{"compound": "Cr1 Cs1 F6 Mn1", "space_group": "P312, #149", "system": "Li_i^0 defect, 27-atom cell", "method": "LDA+U", "total spin magnetic moment of the cell [μ_B]": 25, "largest single-site spin moment (m_max) [μ_B]": 4.540}
{"compound": "Ba1 I1 O6 Rh1", "space_group": "P312, #149", "system": "(11-20) surface plane, 5.2 Å film", "method": "hybrid DFT (HSE06)", "ionisation energy [eV]": 6.62}
{"compound": "Ba4 F14 Zn3", "space_group": "P-62m, #189", "method": "SevenNet-0+D3(BJ) (machine-learned potential)", "atomic volume [Å³ per atom]": 15.9}
{"compound": "TaMo3CN", "space_group": "Imm2", "method": "MS-PBEl", "N(E) within ~0.2 eV of EF [states/eV per atom]": 0.388}
{"compound": "Sc4Pt2AgCu", "space_group": "R-3m", "system": "neutral Ag-on-Cu antisite, 32-atom cell, from the pure elements", "method": "MACE-MPA-0 (machine-learned potential)", "formation energy E_f [eV]": 0.08}
{"compound": "D019 Ti3Sn", "method": "vdW-DF3-opt1", "N(E) within ~0.4 eV of EF [states/eV per atom]": 1.257}
{"compound": "Co3 Mo2 Ni1 Si6", "space_group": "Pm, #6", "method": "DFT (r2SCAN)", "mass per unit volume [g/cm³]": 6.157, "mean distance to the closest neighbouring atom [angstrom]": 2.326, "cell length a [angstrom]": 6.599, "b [angstrom]": 3.811, "cell parameter along the c axis [angstrom]": 6.759, "lattice angle β of the conventional cell [degrees]": 109.0}
{"compound": "O12 Sc1 Y7", "space_group": "Pm, #6", "method": "DSH", "theoretical E_gap [eV]": 5.47}